Calculated properties

Calculations on In3Se4 (space group No. 166) with r2SCAN+rVV10 yield an rms vibrational amplitude of indium along a single axis at T = 298 K of 0.122 Å and an rms vibrational amplitude of selenium along a single axis at T = 298 K of 0.114 Å.

Calculations on FeB2O4 (space group No. 2) with r2SCAN+U yield an rms vibrational amplitude of iron along a single axis at T = 298 K of 0.071 Å, an rms vibrational amplitude of boron along a single axis at T = 298 K of 0.063 Å and an rms vibrational amplitude of oxygen along a single axis at T = 298 K of 0.065 Å.

Calculations on LuRe2 (space group P63/mmc) with r2SCAN yield an rms vibrational amplitude of lutetium along a single axis at T = 298 K of 0.065 Å and an rms vibrational amplitude of rhenium along a single axis at T = 298 K of 0.060 Å.

Calculations on diarsenic pentoxide (space group No. 19) with r2SCAN yield an rms vibrational amplitude of arsenic along a single axis at T = 298 K of 0.061 Å and an rms vibrational amplitude of oxygen along a single axis at T = 298 K of 0.089 Å.

With r2SCAN, we obtain for InIrSe3 (space group C2/m) an rms vibrational amplitude of indium along a single axis at T = 298 K of 0.106 Å, an rms vibrational amplitude of iridium along a single axis at T = 298 K of 0.073 Å and an rms vibrational amplitude of selenium along a single axis at T = 298 K of 0.087 Å.

With r2SCAN+rVV10, we obtain for CsErS2 (space group R-3m) an rms vibrational amplitude of cesium along a single axis at T = 298 K of 0.122 Å, an rms vibrational amplitude of erbium along a single axis at T = 298 K of 0.085 Å and an rms vibrational amplitude of sulfur along a single axis at T = 298 K of 0.090 Å.

With r2SCAN, we obtain for BaCa2AgF8 (space group P-1) an rms vibrational amplitude of silver along a single axis at T = 298 K of 0.105 Å, an rms vibrational amplitude of barium along a single axis at T = 298 K of 0.095 Å, an rms vibrational amplitude of calcium along a single axis at T = 298 K of 0.099 Å and an rms vibrational amplitude of fluorine along a single axis at T = 298 K of 0.124 Å.

Calculations on AgMnSnS4 (space group No. 74) with r2SCAN yield an rms vibrational amplitude of silver along a single axis at T = 298 K of 0.130 Å, an rms vibrational amplitude of manganese along a single axis at T = 298 K of 0.103 Å, an rms vibrational amplitude of tin along a single axis at T = 298 K of 0.097 Å and an rms vibrational amplitude of sulfur along a single axis at T = 298 K of 0.098 Å.

Calculations on CdIn2Se4 (space group I-42m) with r2SCAN+rVV10 yield an rms vibrational amplitude of cadmium along a single axis at T = 298 K of 0.137 Å, an rms vibrational amplitude of indium along a single axis at T = 298 K of 0.119 Å and an rms vibrational amplitude of selenium along a single axis at T = 298 K of 0.118 Å.

Calculations on tantalum triselenide (space group No. 11) with r2SCAN+rVV10 yield an rms vibrational amplitude of tantalum along a single axis at T = 298 K of 0.073 Å and an rms vibrational amplitude of selenium along a single axis at T = 298 K of 0.085 Å.

With r2SCAN, we obtain for AgZn2AlO4 (space group No. 121) an rms vibrational amplitude of silver along a single axis at T = 298 K of 0.130 Å, an rms vibrational amplitude of zinc along a single axis at T = 298 K of 0.091 Å, an rms vibrational amplitude of aluminum along a single axis at T = 298 K of 0.077 Å and an rms vibrational amplitude of oxygen along a single axis at T = 298 K of 0.091 Å.

Calculations on Ba4GeP (space group No. 123) with r2SCAN yield an rms vibrational amplitude of barium along a single axis at T = 298 K of 0.137 Å, an rms vibrational amplitude of germanium along a single axis at T = 298 K of 0.124 Å and an rms vibrational amplitude of phosphorus along a single axis at T = 298 K of 0.121 Å.